Calculated properties

Pd2HfGa (Fm-3m, cubic) / DFT (r2SCAN) / net magnetization 0.00 μ_B/atom
ordered Ca4Hg0.5Zn0.5Fe3Si8O24 (C2, monoclinic) / r2SCAN+U (remark: the magnetic order is undecided) / net magnetization 0.10 μ_B/atom